With HSE, we obtain for a (100)-oriented AuCo2Hf2 surface (space group P4/mbm, #127) (film 6.9 angstroms in thickness) (remark: doubtful) a density of states within about 0.2 eV of the Fermi level of 0.805 states/eV per atom.